Simulation summary

With HSE06 + transition-state theory with r2SCAN prefactors, we obtain for O-site vacancy in a low-density amorphous InGaZnO4 model (4.75 g/cm³) (168-atom supercell, sample 7) (remark: a learned potential made the glass; not checked against measurements) an activation energy for defect diffusion (charge +2, 100–400 °C) of 1.64 eV and a log10 of the frequency factor D_0 for diffusion in cm²/s, charge +2, 100–400 °C of -3.1.